DFT results

Q: What does HSE give for monoclinic ordered ZnSn0.75Si0.25P2 (space group C2, no. 5)?
A: The unit-cell edge length a is 7.914 Å, the b lattice parameter is 11.12 Å, the c lattice constant is 7.919 Å, the density is 4.257 g cm⁻³, the mean distance to the closest neighbouring atom is 2.364 Å and the β (conventional cell) is 90.00 deg.

Task: estimate the GGA-PBEsol result for triclinic ordered ZnSi0.75Ge0.25O3 (space group P-1, no. 2) (at 5 GPa).
Answer: computed VBM–CBM gap 3.40 eV